Calculated properties

According to DFT-PBE, Mg incorporated on the In sublattice (Mg_In) (site 1 of 3) in Au4In7Sn (#215) (1 in 14) has a density of states within about 0.4 eV of the Fermi level of 0.348 states/eV per atom.

At the DFT-PBE level, ordered CoNiAs0.5P1.5 (#25) shows a density of states within about 0.4 eV of the Fermi level of 0.601 states/eV per atom.

According to DFT-PBE, AsGaInN (#156) has a density of states within about 0.4 eV of the Fermi level of 0.293 states/eV per atom.

At the PBE+D3(BJ) level, Pb incorporated on the In sublattice (Pb_In) in ordered In0.25Ga0.75Te (#156) (1 in 4) shows a density of states within about 0.4 eV of the Fermi level of 0.098 states/eV per atom.

According to DFT-PBE, a neutral Ta vacancy defect (v_Ta) in C3Ta2Ti (#164) (24-atom cell) has a density of states within about 0.4 eV of the Fermi level of 0.264 states/eV per atom.

At the r²SCAN+D3(BJ) level, a neutral Se-on-Te antisite in Pt3TeSe5 (P3m1) (36-atom cell) (remark: doubtful) shows a density of states within about 0.4 eV of the Fermi level of 0.215 states/eV per atom.

According to DFT-r2SCAN, Ge incorporated on the Al sublattice (Ge_Al) in CsCl-type ruthenium monoaluminide (1 in 16) has a density of states within about 0.4 eV of the Fermi level of 0.671 states/eV per atom.

At the DFT-PBEsol level, a neutral C vacancy defect (v_C) (site 2 of 3) in C3HfNZr3 (#160) (32-atom cell) shows a density of states within about 0.4 eV of the Fermi level of 0.228 states/eV per atom.

According to PW91, W incorporated on the Hf sublattice (W_Hf) in rock-salt hafnium(III) nitride (#225) (25% W) has a density of states within about 0.4 eV of the Fermi level of 0.382 states/eV per atom.

At the PW91 level, C2SiW (#156) shows a density of states within about 0.4 eV of the Fermi level of 0.383 states/eV per atom.

According to SCAN, the neutral H interstitial (H_i) in C2MoTiW (#160) (35-atom cell) has a density of states within about 0.4 eV of the Fermi level of 0.545 states/eV per atom.

At the PBE+D3(BJ) level, BiSe4V (#187) shows a density of states within about 0.4 eV of the Fermi level of 0.613 states/eV per atom, a spin polarisation near the Fermi level of -5.06 % and a largest spin moment on one atom of 0.996 μB.